First-principles data

| formula | space group | case | theory | remark | EA [eV] |
|---|---|---|---|---|---|
| SrHN (001) | Cmcm, orthorhombic | 16.3 Å thin film | LDA | - | 1.80 |
| ZrNH | F-43m | (110) surface, 7.0 Å film | r2SCAN | - | 2.53 |
| ordered SnS<sub>1.5</sub>Se<sub>0.5</sub> | Cm, monoclinic | two-dimensional (2D) nanosheet, N = 2 layers | HSE06@PBE | doubtful | 5.23 |
| In<sub>5</sub>P<sub>2</sub>As<sub>2</sub>Sb (010) | Cm, monoclinic | 4.3 Å thin film | HISS | - | 3.32 |
| Ba<sub>2</sub>HfSe<sub>4</sub> (100) | I4/mmm, tetragonal | 10.2 Å thin film | PBEsol | - | 3.43 |
| plutonium triiodide | Cmcm, orthorhombic | two-dimensional (2D) nanosheet, N = 2 layers | HSE06+D3(BJ) | doubtful | 4.45 |
| Ge2STe | - | sheet | rMS-RPBEl | doubtful | 3.32 |
| MoSeTe | - | sheet | HSE06 | - | 3.72 |